GGA-PBEsol run on pyrochlore Lu₂O₇Ru₂ (remark: doubtful) finished: formation energy per atom = -2.2 eV/atom
MACE-MPA-0+D3(BJ) (machine-learned potential) run on Pt₂S₁₀Sn₂V (#164) finished: formation energy per atom = -0.5 eV/atom
GGA-PBEsol run on CuO₆Zn₅ (#156) (remark: doubtful: the cell isn't fully relaxed) finished: formation energy per atom = -1.3 eV/atom
RPA@r²SCAN run on oxovanadium(V) phosphate (VPO₅) (#129), started as P4/nmm finished: formation energy per atom = -2.3 eV/atom; vs expt.: VPO5 (phase not stated): formation enthalpy -1658.5 kJ/mol (298 K)
PET-MAD-S 1.6 (machine-learned potential) run on P₂Pd₈Sb (#12) finished: formation energy per atom = -0.5 eV/atom
GGA-PBEsol run on Au₆Cd (#148) finished: formation energy per atom = 0.0 eV/atom
r²SCAN run on ZrRuCoGa (P-42m) (remark: doubtful: it includes the strain energy of another functional's geometry) finished: formation energy per atom = -0.5 eV/atom
HSE06+D3(BJ) run on Ge₃S₂Se₂Te₂ (#156) (remark: doubtful: it includes the strain energy of another functional's geometry) finished: formation energy per atom = -0.1 eV/atom
MS2 run on KTlI2 (R-3m) finished: formation energy per atom = -1.2 eV/atom
LDA run on WAl5 (R32) finished: formation energy per atom = -0.2 eV/atom
MACE-MPA-0 (machine-learned potential) run on SeSn₅Te₄ (#166) finished: formation energy per atom = -0.3 eV/atom
BEEF-vdW run on NbPtSe₆Sn (#146) finished: formation energy per atom = -0.4 eV/atom
r²SCAN+D3(BJ) run on HfS2 (P63/mmc) finished: formation energy per atom = -1.7 eV/atom
r²SCAN run on InSb₂Zn₂ (#42) finished: formation energy per atom = 0.0 eV/atom
HSE run on S₃Sn₄Te (#65) (remark: doubtful: it includes the strain energy of another functional's geometry) finished: formation energy per atom = -0.3 eV/atom
GGA-PBEsol run on AuIn₃Sb₄ (#123) finished: formation energy per atom = 0.0 eV/atom
LDA run on MoNbS₄ (#10) finished: formation energy per atom = -1.0 eV/atom
r²SCAN run on AlNbPt (#189) finished: formation energy per atom = -0.7 eV/atom
r²SCAN run on FeRu₂ (#139) finished: formation energy per atom = 0.1 eV/atom
GGA-PBEsol run on SrMgGe4 (P6/mmm) finished: formation energy per atom = -0.3 eV/atom
r²SCAN run on Co₂FePt₂ (#44) (remark: doubtful: it includes the strain energy of another functional's geometry) finished: formation energy per atom = -0.1 eV/atom
HSE run on CoLiO₆Si₂ (#146) finished: formation energy per atom = -2.3 eV/atom
GGA-PBEsol run on Fe₇Hf₂ (#12) finished: formation energy per atom = -0.2 eV/atom
GGA-PBEsol run on Ge₂O₆SnZr (#6) finished: formation energy per atom = -1.9 eV/atom